At the OFR2 level, La2Ni4P3 (I-4m2) shows a density of states within about 0.4 eV of the Fermi energy of 0.403 states/eV per atom. At the HSE06+D3(BJ) level, a V(Ti)^{×} center (10-fold site) in Ti3Te2 (I4/mmm) (45-atom cell) shows a density of states within about 0.4 eV of the Fermi energy of 0.499 states/eV per atom. According to DFT-PBEsol, Zr substituting for Ti (next to 8 Ti, 2 W and 4 Zn) in Ti5WZn2 (I4/mmm) (1 in 20) has a density of states within about 0.4 eV of the Fermi energy of 1.269 states/eV per atom. According to r2SCAN+D3(BJ)-ATM, a S(Pt)^{×} center (site 2 of 4) in Pt4S4Se3Te (Pm) (24-atom cell) has a density of states within about 0.4 eV of the Fermi energy of 0.178 states/eV per atom. According to r2SCAN+D3(BJ), a Ca(Ba) center in Ba2Ag3GaAl4 (C222) (1 in 6) has a density of states within about 0.4 eV of the Fermi energy of 0.494 states/eV per atom. According to DFT-PBEsol, Ti4CrCN4 (R-3m) has a density of states within about 0.4 eV of the Fermi energy of 0.394 states/eV per atom, a spin polarization around the Fermi energy of -1.11 % and a largest local magnetic moment (spin contribution) of 1.876 Bohr magnetons. According to DFT (LDA), Li substituting for Cu (4-fold site) in Cu5ZnO8 (I-4m2) (1 in 10) (remark: doubtful: the run may have ended in a false, metastable or unconverged electronic or spin state) has a density of states within about 0.4 eV of the Fermi energy of 0.980 states/eV per atom, a total magnetic moment per cell of 0.020 Bohr magnetons and a largest local magnetic moment (spin contribution) of 0.005 Bohr magnetons. According to DFT-HSE06, IrGa2 (P-62m) has a density of states within about 0.4 eV of the Fermi energy of 0.215 states/eV per atom. At the r2SCAN+rVV10 level, a Cr(Mn) center in Nb3MnS6 (P6322) (1 in 4) shows a density of states within about 0.4 eV of the Fermi energy of 0.293 states/eV per atom, a spin polarization around the Fermi energy of 47.43 %, a total magnetic moment per cell of 15.86 Bohr magnetons and a largest local magnetic moment (spin contribution) of 4.257 Bohr magnetons. At the DFT-r2SCAN level, Ta2NbN3 (P63/mmc) shows a density of states within about 0.4 eV of the Fermi energy of 0.261 states/eV per atom. According to rVV10, ScPt2Ge (Cmcm) has a density of states within about 0.4 eV of the Fermi energy of 0.316 states/eV per atom. According to DFT (LDA), a F(i)^{×} center in RbNaHgF6 (P312) (27-atom cell) (remark: doubtful: the average over energy may be far from the value at the Fermi level itself, and can even change the other way) has a density of states within about 0.4 eV of the Fermi energy of 0.484 states/eV per atom. At the HISS level, a V(Pt)^{×} center (site 3 of 3) in La2Pt4AuSn3 (P-4m2) (30-atom cell) shows a density of states within about 0.4 eV of the Fermi energy of 0.490 states/eV per atom. According to DFT-r2SCAN, a Mg(i)^{×} center in Mg3Hf2 (R-3m) (35-atom cell) has a density of states within about 0.4 eV of the Fermi energy of 0.607 states/eV per atom. According to DFT-r2SCAN, a Mg(Sn) center in Ag6SnSb (P4/mmm) (1 in 4) (remark: doubtful) has a density of states within about 0.4 eV of the Fermi energy of 0.286 states/eV per atom. At the DFT-HSE06 level, a Be(W)^{×} center in Be12W (I4/mmm) (52-atom cell) shows a density of states within about 0.4 eV of the Fermi energy of 0.111 states/eV per atom. According to DFT-r2SCAN, an Ag(Mg) center in MgZrIn6 (P4/mmm) (1 in 4) has a density of states within about 0.4 eV of the Fermi energy of 0.439 states/eV per atom. According to DFT-r2SCAN, ZrSi2 (P21/m) has a density of states within about 0.4 eV of the Fermi energy of 0.268 states/eV per atom, a Voigt–Reuss–Hill shear modulus of 99.25 GPa, a Young's modulus (Voigt–Reuss–Hill average) of 237.2 GPa, a Poisson's ratio ν_H in the Hill approximation of 0.195, a longitudinal sound speed in the polycrystalline material of 7.332 km/s and a transverse wave speed c_T in a polycrystalline solid of 4.514 km/s. Measurements on ZrSi2 (Cmcm) find a Poisson's ratio of 0.22. Measurements on ZrSi2 (orthorhombic, Cmcm) find a Young's modulus of 234.8 GPa. At the DFT (LDA) level, a freestanding sheet of CuZnBi (remark: doubtful) shows a density of states within about 0.4 eV of the Fermi energy of 0.267 states/eV per atom. According to r2SCAN+rVV10, a Ge(Fe) center in L12 Ni3Fe (1 in 8) has a density of states within about 0.4 eV of the Fermi energy of 0.600 states/eV per atom, a spin polarization around the Fermi energy of -52.55 %, a total magnetic moment per cell of 37.98 Bohr magnetons and a largest local magnetic moment (spin contribution) of 3.204 Bohr magnetons. According to rMS-RPBEl, a Ga(Si) center in B2 CoSi (1 in 16) has a density of states within about 0.4 eV of the Fermi energy of 0.465 states/eV per atom, a spin polarization around the Fermi energy of -55.56 %, a total magnetic moment per cell of 14.31 Bohr magnetons and a largest local magnetic moment (spin contribution) of 0.909 Bohr magnetons. According to BEEF-vdW, a Ga(Zn) center in Li2ZnSi (P-3m1) (1 in 18) has a density of states within about 0.4 eV of the Fermi energy of 0.080 states/eV per atom. According to HISS, a Sr(Ca) center in Ca2Pd3Al4Ge (P-4m2) (1 in 8) has a density of states within about 0.4 eV of the Fermi energy of 0.345 states/eV per atom. At the DFT-HSE06 level, a Pt(i)^{×} center in Mg2Pt6B (P4/mmm) (36-atom cell) shows a density of states within about 0.4 eV of the Fermi energy of 0.351 states/eV per atom.